{"compound": "hexagonal Ti4CuC3", "space_group": "P63/mmc, no. 194", "method": "r2SCAN", "remark": "the magnetic order is undecided", "largest atom-resolved magnetic moment [μ_B]": 0.08, "spontaneous magnetization [T]": 0.06, "Fermi-level spin polarization magnitude [%]": 26, "magnetic energy difference ΔE = E_other − E_FM (lowest-energy other order) [meV per magnetic atom]": 2}
{"compound": "tetragonal CuInGeS4", "space_group": "I-4, no. 82", "method": "r2SCAN+rVV10", "V/N [Å^3/atom]": 21.2}
{"compound": "monoclinic Ho3Er2Se6", "space_group": "C2/m, no. 12", "system": "(10-1)-oriented surface", "method": "r2SCAN+rVV10", "E_surf [J/m²]": 0.72}
{"compound": "monoclinic NiAl3", "space_group": "C2/m, no. 12", "system": "(010)-oriented surface, non-spin-polarized", "method": "r2SCAN", "E_surf [J/m²]": 1.21}
{"compound": "cubic Cs2Sn2O3", "space_group": "I213, no. 199", "method": "HSE06", "calculated electronic band gap [eV]": 2.14}
{"compound": "hexagonal Zn2Mo3O8", "space_group": "P63mc, no. 186", "system": "(10-10)-oriented surface", "method": "r2SCAN+U", "E_surf [J/m²]": 1.93}
{"compound": "α-HgI2", "space_group": "P42/nmc", "method": "HSE06+D3", "net magnetic moment μ [μ_B/atom]": 0.00}
{"compound": "tetragonal MnAl", "space_group": "I41/amd, no. 141", "method": "r2SCAN", "V/N [Å^3/atom]": 13.9}